Calculated properties

IrNiCu<sub>4</sub> in P4/mmm, #123, (110) surface, slab thickness = 9.2 Å | HSE03 | calculated VBM–CBM gap 0.00 eV
Heusler ZrAu2In in Fm-3m, neutral Zr-on-In antisite, 32-atom cell | BLYP | DOS within ~0.4 eV of E<sub>F</sub> 0.450 states/eV per atom
PtFe in Pmma, #51 | HISS | calculated VBM–CBM gap 0.00 eV; vs measured: PtFe (P4/mmm): band gap = 0 eV (metallic, no gap)
Sr<sub>2</sub>UNiO<sub>6</sub> in Fm-3m, #225 | PBEsol+U | volume 13.4 Å³/atom